Calculated properties

1. TlBiSiS4 in P21/c: r2SCAN+rVV10 average QTAIM atomic volume of Tl 30.3 Å³, average QTAIM atomic volume of Bi 21.7 Å³, average QTAIM atomic volume of Si 5.5 Å³, average QTAIM atomic volume of S 29.6 Å³
2. pašavaite (Pd3Pb2Te2): r²SCAN computed Eg^SOC 0.00 eV